* Cd-doped (112̄1)[11̄00] symmetric tilt GB in hcp Ti, one solute atom per 0.74 nm²: RPBE (remark: the same calculation in r2SCAN missed its lab check) segregation energy from a substitutional site in bulk Ti (negative if bound) (most stable site) -0.20 eV